Simulation summary

Ga5Ge3 (P6/mmm) was studied in r²SCAN, where its calculated bandgap energy equals 0.0 eV.

Within r2SCAN+D4, ZnGaBiSe (#156) is found to have a bulk modulus of 51 GPa.

SrMo2O5 (P3m1) was studied in r²SCAN, where its V/N equals 13 Å³ per atom.

CdTh5Se4 (I4/m) was studied in r2SCAN+rVV10, where its total magnetic moment per atom equals 0.0 μB per atom.

Within r2SCAN+rVV10, Ru3Te5 (#15) is found to have a calculated E_g^dir of 0.31 eV.

Mn5O8 (#12) was studied in HSE06, where its calculated E_g^dir equals 2.66 eV, its density equals 4.94 g/cm³ and its E_compound − E_competing phases equals 19 meV atom⁻¹. In experiments on Mn5O8 (C2/m), the density is 4.85 g/cm³ (monoclinic, 293 K).

Ba5Mo3Tc2O15 (R-3m) was studied in r²SCAN, where its modulus of rigidity equals 91 GPa and its modulus of elasticity equals 235 GPa.

Within r2SCAN+rVV10, SrCr2Te4 (#74) is found to have a maximum local magnetic moment of 3.33 Bohr magnetons, a volume magnetization μ_0M of 0.34 T and a min(E_non-FM) − E_FM of 28 meV per magnetic atom.

Fe7Ge (Fm-3m) was studied in r2SCAN+rVV10, where its E_f equals 0.0 eV atom⁻¹.

SrIn2ZrN4 (R-3m) was studied in r²SCAN, where its total magnetic moment per atom equals 0.0 μB per atom.

La2FeNiSi2 (#115) (double counting: fixed, kelvin: 600) was studied in PBEsol+DMFT at 600 K with a fixed double counting, paramagnetic, where its PM-state E_gap (DMFT) equals 0.0 eV, its mass enhancement m*/m from DFT+DMFT equals 2.30, its γ per formula unit (DMFT) equals 33.1 mJ/(mol K²), its largest long-lived local moment along one axis in paramagnetic DMFT equals 1.10 Bohr magnetons and its largest instantaneous local magnetic moment along one axis from DMFT equals 1.99 Bohr magnetons.

Ba2Ge2Bi (#12) was studied in r²SCAN, where its V/N equals 34 Å³ per atom.

Ni2CoMoO6 (P-1) was studied in r2SCAN+U, where its calculated E_g^dir equals 0.97 eV.

AlWO5 (#14) was studied in r2SCAN+rVV10, where its density equals 6.22 g/cm³, its E_compound − E_competing phases equals 80 meV atom⁻¹ and its E_coh equals 6.23 eV atom⁻¹.

Within r²SCAN, V2Pd3 (#71) is found to have a modulus of rigidity of 73 GPa and a modulus of elasticity of 190 GPa.

Within r²SCAN, MgTa2O5 (#36) is found to have a V/N of 11 Å³ per atom.